First-principles data

- C₁₂H₁₅ClN₂OS [P1̄]: r2SCAN+rVV10 effective mass of holes at 6° to the bc-plane normal 17 m₀